DFT results

We ran HSE06 ΔSCF on r2SCAN geometries on the yttrium-zirconium pair (Y(La)–Zr(La)) in hexagonal lanthanum oxide (P-3m1, no. 164) (charge +1, on the O site with 4 La at 2.37 to 2.45 Å, atom: Zr with 6 O at 2.11 to 2.21 Å, part of the defect) (remark: such values missed their lab check, which had only other elements) and found that its core-level Zr 3d binding-energy shift (relative to Zr on La's site at charge +1) is -0.05 eV.
We ran B3LYP-D4/C-PCM on the cleavage of the Si-N bond in Si(OH)F2-NHSiH3 (Si3N4 cluster model) by aqueous F⁻ in the presence of NH4⁺ (associative route in 1 M pre-associated etchant with 3 extra explicit solvent waters) (remark: this method missed its lab check; ωB97M-V's Si-N barriers are far below those from measured etch rates) and found that its Gibbs energy rise at 25 °C (between the two points that set ωB97M-V's barrier) is 41.5 kJ/mol.
We ran optB88-vdW//rev-vdW-DF2 on O-precovered Ru(10-15) (8.9 O per nm²) with adsorbed CHC (cell cross-section 1.35 nm^2) (remark: the same calculation in rev-vdW-DF2 missed its lab check on clean surfaces; the layer rearranges into a higher form than its reference, and a lower one may exist; the search may have missed a lower arrangement of the layer) and found that its formation energy (against CH4(g) and H2(g)) is 2.39 eV and its change in adsorption energy from the clean surface (positive if weaker) is 0.99 eV.
We ran HSE06 on a silicon-for-yttrium substitution (Si(Y)) in cubic yttrium oxide (6-fold O-coordinated Y site, mean distance 2.28 Å, total magnetic moment 1 μB for q = 0 and 0 μB for q = -1, metastable configuration for q = -1) (remark: one charge is never the lowest (negative U)) and found that its mass-weighted displacement ΔQ between the charge states (0/-1) is 2.49 amu^½ Å and its largest displacement of an atom between the charge states (0/-1) is 0.15 Å.